Calculated properties

According to DFT-HSE06, interstitial fluorine adjacent to a nitrogen substitutional on oxygen in monoclinic ZrO$_2$ [P2$_1$/c, No. 14] (charge -1, spin 1/2, on the O site with 3 Zr at a mean 2.09 Å, about C1 symmetry, nucleus: O with 4 Zr at 2.13 to 2.33 Å, 2.67 Å from the atom with the most spin) (remark: this charge is never the stable one) has an isotropic ¹⁷O hyperfine coupling a of -13.2 MHz, an axial ¹⁷O hyperfine coupling b (A∥ = a + 2b) of -3.84 MHz, a quadrupole coupling eQVzz/h of ¹⁷O of -0.90 MHz, a field-gradient asymmetry η of 0.33, a net spin on the atom (in its Voronoi cell) of 0.022 electrons and a net s spin on the atom (in its PAW sphere) of 0.002 electrons.
According to DFT-HSE06, a carbon substitutional on aluminum adjacent to a carbon substitutional on aluminum in α-Al$_2$O$_3$ (charge +3, spin 1/2, about C1 symmetry, nucleus: O with 3 Al at 1.89 to 1.99 Å, with the most spin) has an isotropic ¹⁷O hyperfine coupling a of -53.6 MHz, an axial ¹⁷O hyperfine coupling b (A∥ = a + 2b) of -121 MHz, a quadrupole coupling eQVzz/h of ¹⁷O of -12.3 MHz, a field-gradient asymmetry η of 0.19, a net spin on the atom (in its Voronoi cell) of 0.779 electrons and a net s spin on the atom (in its PAW sphere) of 0.012 electrons.
According to DFT-HSE06, a lanthanum substitutional on hafnium adjacent to a carbon substitutional on oxygen in monoclinic HfO$_2$ [P2$_1$/c, No. 14] (charge +2, spin 1/2, on the O site with 3 Hf at a mean 2.08 Å, about C1 symmetry, nucleus: O with 1 C at 1.42 Å and 3 Hf at 2.21 to 2.34 Å, 1.42 Å from the atom with the most spin) has an isotropic ¹⁷O hyperfine coupling a of -11.7 MHz, an axial ¹⁷O hyperfine coupling b (A∥ = a + 2b) of -13.9 MHz, a quadrupole coupling eQVzz/h of ¹⁷O of -7.72 MHz, a field-gradient asymmetry η of 0.50, a net spin on the atom (in its Voronoi cell) of 0.084 electrons and a net s spin on the atom (in its PAW sphere) of 0.001 electrons.
According to PBEsol on HSE06 geometries, a cobalt substitutional on hafnium in HfZrO$_4$ [Pc, No. 7] (polar orthorhombic phase, Hf and Zr in alternate (001) planes, charge -2, spin 3/2, about C1 symmetry, nucleus: O with 2 Zr at 2.11 to 2.21 Å, 1 Co at 2.14 Å and 1 Hf at 2.19 Å, 2.14 Å from the atom with the most spin) has an isotropic ¹⁷O hyperfine coupling a of -11.6 MHz, an axial ¹⁷O hyperfine coupling b (A∥ = a + 2b) of -2.78 MHz, a quadrupole coupling eQVzz/h of ¹⁷O of -0.74 MHz and a net spin on the atom (in its Voronoi cell) of 0.046 electrons.
At the PBEsol on HSE06 geometries level, a sulfur substitutional on oxygen in α-quartz GeO$_2$ (charge +1, spin 1/2, about C1 symmetry, nucleus: O with 2 Ge at 1.74 to 1.75 Å, 2.98 Å from the atom with the most spin) (remark: a lower, rearranged state exists) shows an isotropic ¹⁷O hyperfine coupling a of -8.36 MHz, an axial ¹⁷O hyperfine coupling b (A∥ = a + 2b) of -7.54 MHz, a quadrupole coupling eQVzz/h of ¹⁷O of -7.00 MHz and a net spin on the atom (in its Voronoi cell) of 0.048 electrons.